crystal, theory, remark, result
bilayer VRhTe4, r2SCAN+rVV10, -, layer-breathing force constant per unit area (Kz) 77.0 GPa/nm; ks 22.7 GPa/nm; interlayer gap between outermost atomic planes 2.68 Å
bilayer PbO, r2SCAN+rVV10, this method failed a lab check: normal stiffness, layer-breathing force constant per unit area (Kz) 44.7 GPa/nm